Calculated properties

Crystal	Symmetry	System	Method	Remark	Result
reaction Mo((CH3)3CN)2(N(CH3)2)2(g) + 8 O3(g) → Mo(s) + 12 CO2(g) + 15 H2(g) + 2 N2(g)	-	-	RPBE//rev-vdW-DF2	this method missed its lab check, putting depositions too far uphill	electronic energy of reaction -54.04 eV; Gibbs free energy change at 200 °C for gaseous reactants and products each at 1 bar -68.67 eV; Gibbs free energy change at 300 °C for gaseous reactants and products each at 1 bar -71.16 eV; Gibbs free energy change at 400 °C for gaseous reactants and products each at 1 bar -73.68 eV
alpha-alumina	R$\bar{3}$c	Ge–Ge complex (Ge$_{Al}$–Ge$_{Al}$), charge +1, spin 1/2, about C3 symmetry, nucleus: O with 3 Al at 1.85 to 2.00 Å and 1 Ge at 1.89 Å, 1.89 Å from the atom with the most spin, mean of 3 alike	hybrid DFT (HSE06)	this charge is never the stable one	¹⁷O A$_{iso}$ -125 MHz; A$_{dip}$(¹⁷O) (A∥ = A$_{iso}$ + 2A_dip) -18.8 MHz; integrated spin magnetization in the atom's Voronoi volume 0.110 electrons; s-projected spin magnetization within the atom's PAW sphere 0.014 electrons; PAW-sphere p spin population of the atom 0.088 electrons
Σ5 (310)[001] STGB in fcc Cu	-	pulled along its normal at 0 K with the lateral lattice held, 40-site bicrystal 3.6 Å across at its narrowest with boundaries 12 Å apart, 520 eV cutoff, strain counted from the clean bicrystal's length, tension positive	RPBE	-	normal stress at 15.75% strain 12.7 GPa
(100) surface of Si$_{0.5}$Ge$_{0.5}$ in the 2×1 reconstruction with one Cl at each end of every dimer	-	etch step (*Si)2GeCl2 + HCl(g) → (*Si)GeCl3 + *SiH (HCl breaking the Ge-Si back bond; once the site has reacted with 1 HCl), at the Ge that starts bonded to Cl at 2.17, Cl at 2.19, Si at 2.41 and Si at 2.43 Å, whose 2.43 Å bond breaks, 1.22 nm² cell	rev-vdW-DF2//r2SCAN+rVV10	not checked against measurements; includes the strain of a crowded layer; one random arrangement of the alloy	energy change on adsorption of the intact reactant (negative if bound) -0.19 eV; relative energy of the product (separated reactants = 0) -0.38 eV
tetragonal HfAl$_3$	I4/mmm	freestanding (112) thin film (t = 0.7 nm), D022 structure, 3 atomic layers	PBEsol on rescaled r2SCAN geometries	this method missed its lab check on elements' work functions	workfunction ϕ 4.12 eV
4H-silicon carbide	-	complex of a vanadium-for-Si substitution and a C interstitial, 4H polytype, charge 0, Cs symmetry, atom: the defect's C, with 1 C, 1 Si and 1 V as neighbours	DFT (r2SCAN)	-	on-site IFC along the stiffest principal axis (rest of the lattice fixed) 68.2 eV/Å²; intermediate principal value of the onsite force-constant tensor Φ$_{ii}$ (all other atoms clamped) 23.8 eV/Å²; on-site force constant along the softest direction (all other atoms fixed) 8.34 eV/Å²
C2H2 adsorbed on Si(111), with one H on each top Si atom	-	coverage 0.87 per nm², intact	r2SCAN+rVV10	-	deformation energy of the surface 0.00 eV; adsorbate distortion energy 0.00 eV; interaction energy of the deformed adsorbate and surface -0.10 eV; nonlocal dispersion contribution to the adsorption energy -0.08 eV; adsorption-induced change in zero-point energy 0.01 eV; highest harmonic wavenumber of the adsorbate 3512 cm⁻¹
the reaction Al(N(CH3)2)2(Cp)* → Al(N(CH3)2)(Cp)* + N(CH3)2* on Al-terminated Ni2Al3(10-11)	-	-	RPBE//rev-vdW-DF2	this method puts whole depositions too far uphill; an adsorbate's ring lies on the surface, and has nearly left its metal	surface reaction energy ΔE, each adsorbate in its own cell -0.49 eV
saturated AlN(10$\bar{1}$0) with one Al–OH bond per topmost Al and one N–H bond per topmost N	-	band of the O-H stretch of weakly hydrogen-bonded OH bonded to Al (one mode per cell) at the reacting site after the step O-H* + MoO2Cl2 → O-MoO2Cl* + HCl, 0.9 nm² cell	DFT-PBEsol	the product may have lower forms	average interatomic distance in the bonds that stretch 0.975 angstrom
cleavage of H from cyclo[CCH$_2$CHCHCHCHCH$_2$CH]*, yielding cyclo[CCCH$_2$CHCHCHCHCH$_2$]* and H*, on the (101) facet of Al/Cu-terminated θ-CuAl$_2$	-	-	rev-vdW-DF2	not checked against measurements; the surface itself rearranges	surface reaction energy ΔE, each adsorbate in its own cell 0.38 eV
ferroelectric orthorhombic hafnium oxide	-	Mg-for-Hf substitution (Mg$_{Hf}$), net spin 0 μB at charge 0 and 1 μB at charge -1	hybrid DFT (HSE06)	one charge is never the lowest (negative U); the carrier changes its orbital on the way; one vibration describes it poorly; from an extrapolated curve; such barriers missed their lab check, and real ones can be far lower	height of the crossing point above the initial-state minimum in the configuration coordinate diagram, electron capture at q = 0 0.00 eV; non-radiative electron-capture barrier by Marcus theory, starting from charge state 0 0.04 eV; Marcus-theory energy barrier to hole capture, initial charge -1 0.26 eV
O$_3$ adsorbed on Ru(0001) precovered with hexafluoroacetylacetonate at 1.3 per nm²	-	1.59 nm² cell, hfac: hexafluoroacetylacetonate	rev-vdW-DF2	an adsorbed state may be short-lived; only a state on top of the layer, and a chemisorbed one may have been missed; it may split as it lands	longest O–O bond in the adsorbed species 1.29 angstrom
zinc-blende gallium arsenide	F$\bar{4}$3m	As–Sn complex (As$_{Ga}$–Sn$_{Ga}$), charge 0, spin 1/2, about Cs symmetry, nucleus: As with 3 Ga at 2.44 to 2.45 Å and 1 As at 2.51 Å, 2.51 Å from the atom with the most spin	hybrid DFT (HSE06)	the isotropic part lacks core polarization; in a test radical the isotropic part was over 25% off the all-electron value	⁷⁵As principal hyperfine coupling constant of smallest magnitude 67.3 MHz; ⁷⁵As principal hyperfine coupling constant of intermediate magnitude 67.4 MHz; largest-magnitude principal value of the ⁷⁵As hyperfine tensor 167 MHz
cubic carbon	Fd$\bar{3}$m	substitutional Nb dopant (Nb$_{C}$), charge 0, spin 1/2, about D2d symmetry, nucleus: C with 4 C at 1.49 to 1.56 Å, 2.6 Å from the atom with the most spin, mean of 8 alike	hybrid DFT (HSE06)	-	smallest-magnitude principal component of the carbon-13 HFC tensor 33.7 MHz; intermediate-magnitude principal value of the ¹³C hyperfine tensor 33.9 MHz; ¹³C hyperfine principal value A$_{zz}$ (largest in magnitude) 39.4 MHz; core-polarization contribution to the ¹³C isotropic hyperfine coupling constant -0.76 MHz
amorphous In-Ga-Zn oxide (In:Ga:Zn = 5:1:6)	-	Ga atom (with a share of the trapped electrons; neighbours O at 1.91, 1.93 and 1.98 Å; nearest metal Zn at 2.42 Å; 1.71 Å from the defect) at an O vacancy with one H 2.0 Å away (charge -1; as H on metal; the missing O was bonded to 1 In, 1 Ga and 1 Zn; the metals nearest to the vacant site are Zn at 1.6 Å, Ga at 1.7 Å, In at 2.3 Å, Zn at 3.4 Å and In at 3.4 Å)	LAK on r2SCAN geometries	such values missed their lab check; a learned potential made the glass; it may ionize in a larger cell; metals trap two of the electrons, and in HSE06 such forms are almost never as stable as charge +1	⁷¹Ga QCC (C_Q) -24.2 MHz; electric-field-gradient (EFG) asymmetry η 0.73
amorphous As2Se3	-	reaction As-Se + HCl → As-Cl + H-Se of one molecule with one As-Se bond, at one 2.4 Å bond picked as typical, with the attacked As bonded to 3 Se, and the leaving Se to 1 Se and 1 As at an angle of 97° to the bond	r2SCAN+rVV10	a learned potential made the glass; other bonds change too; the highest of 2 saddles; includes a lasting rearrangement of the glass	ΔE$_{ZPE}$ at the TS (vs. free gas + empty glass) 0.02 eV